Q: What does HSE06+D3 give for AgBS₂ [C2/c] (-3% biaxial strain in the (001) plane, other dimensions held)?
A: The computed min. direct gap is 2.845 eV, the strain energy per atom is 14.84 meV/atom and the half-trace of the in-plane stress tensor (compression negative) is -4.175 GPa.

Q: What does r2SCAN give for Na₂CdZrO₄ (sodium cadmium zirconium oxide) [I4̄]?
A: The computed min. direct gap is 3.459 eV.

Q: What does mBEEF give for Ba₂ZrPbO₆ (barium zirconium lead oxide) [I4/m]?
A: The computed min. direct gap is 2.412 eV.

Task: estimate the HSE06+D3 result for GaSCl [P2₁/m].
Answer: computed min. direct gap 4.324 eV

Task: estimate the HSE12 result for hexagonal diamond Si [P6₃/mmc] (-1% uniaxial strain along [0001]).
Answer: computed min. direct gap 1.925 eV, strain energy per atom 1.420 meV/atom and applied uniaxial stress (σ > 0 for tension) -2.243 GPa
Experimentally, unstrained Si (Fd-3m) has a smallest direct gap of 3.43 eV (0 K, at zone centre).

Q: What does HSE06 give for MgNbOsGa [F-43m]?
A: The computed min. direct gap is 1.436 eV.

Task: estimate the rMS-RPBEl result for Mg₃AlGaSe₆ (magnesium aluminum gallium selenide) [R3m] (-1.5% uniaxial strain along [1-100]).
Answer: computed min. direct gap 0.153 eV

Q: What does rVV10 give for CH₄ [C2/c]?
A: The computed min. direct gap is 7.505 eV.

Q: What does evGW0@r2SCAN give for TiSi₂C₃ [P3m1] (-2% uniaxial strain along [0001])?
A: The computed min. direct gap is 1.976 eV.

Task: estimate the HSE06 result for Mg₂HfO₄ (magnesium hafnium oxide) [Pbam].
Answer: computed min. direct gap 5.982 eV

Task: estimate the DD-r2SCANH+SOC result for K₂TaNbO₆ (potassium tantalum niobium oxide) [Imm2].
Answer: computed min. direct gap 4.078 eV

Task: estimate the HSE06 result for Cd₄HgZnS₆ (cadmium mercury zinc sulfide) [P3m1] (on the lattice of Cd4HgZnSe6).
Answer: computed min. direct gap 1.365 eV

Task: estimate the LDA result for MgMoN₂ (magnesium molybdenum nitride) [P6₃/mmc] (-4.5% biaxial strain in the (10-10) plane, other dimensions held).
Answer: computed min. direct gap 1.310 eV

Q: What does HSE06 give for CdSn₄S₅ (cadmium tin sulfide) [R3̄m]?
A: The computed min. direct gap is 0.198 eV.

Task: estimate the SCAN+rVV10 result for cotunnite-type CaH2 [Pnma].
Answer: computed min. direct gap 4.221 eV

Task: estimate the sX-LDA result for In₂AlGaSe₄ (indium aluminum gallium selenide) [P1] (+1.6% biaxial strain in the (001) plane, other dimensions held).
Answer: computed min. direct gap 1.179 eV

Task: estimate the HSE06+D3(BJ) result for Al₂S₃ (aluminum sulfide) [C2/m] (-3% biaxial strain in the (001) plane).
Answer: computed min. direct gap 3.317 eV, strain energy per atom 17.00 meV/atom and half-trace of the in-plane stress tensor (compression negative) -4.409 GPa
In the lab, unstrained Al2S3 (α, P61) shows a band gap of 4.1 eV (300 K).

Q: What does HSE06 give for In₃Ga₃AlAs₇ (indium gallium aluminum arsenide) [R3m]?
A: The computed min. direct gap is 0.657 eV.

Q: What does HSE12 give for KLi₂Sb (potassium lithium antimonide) [Fm3̄m]?
A: The computed min. direct gap is 2.598 eV, the hole conductivity effective mass (directional harmonic mean) is 0.252 m₀, the G_VRH is 13.60 GPa, the VRH-averaged elastic modulus E is 35.01 GPa, the elastic stiffness constant C11 is 61.57 GPa and the elastic stiffness constant C12 is 10.30 GPa.

Q: What does r2SCAN+D3(BJ)-ATM give for CdHg₂SnTe₄ (cadmium mercury tin telluride) [I4̄] (on the lattice of CdHg2ZnTe4)?
A: The computed min. direct gap is 1.196 eV.

Task: estimate the GW (G0W0@HSE06) result for GaPOS₃ [P1] (+2.4% uniaxial strain along [001]).
Answer: computed min. direct gap 5.310 eV

Task: estimate the GW (G0W0@HSE06) result for ScAl4P3Se3 [Pmm2].
Answer: computed min. direct gap 1.805 eV

Task: estimate the HSE06 result for Cd2Pb2SeTe3 [P3m1] (on the lattice of Cd2Hg2SeTe3).
Answer: computed min. direct gap 1.970 eV

Task: estimate the rev-vdW-DF2 result for ordered Sc₀.₂₅Al₀.₇₅N [Amm2].
Answer: computed min. direct gap 3.184 eV